First-principles data

| formula | symmetry | system | functional | largest on-site spin moment [μB] |
|---|---|---|---|---|
| Ti10Ga3As3 | P-62m | V substituting for Ti (next to 2 As, 3 Ga and 10 Ti), 1 in 20 | HSE12 | 2.133 |
| MgCo | Fd3̄m, No. 227 | neutral magnesium vacancy defect (Vac_Mg), supercell of 24 atoms | HSE | 2.164 |